Br₆CsGe₂K [Pm], under uniaxial strain of -3% in the [100] direction, other dimensions fixed
functional: r2SCAN+D3(BJ)
remark: doubtful
direction-averaged hole mass mh (harmonic mean): 2.157 m0

CuLa₂RuSb₄ [P-4m2], +0.5% equibiaxial strain in (100)
functional: DFT-PBEsol
calculated bandgap: 0.00 eV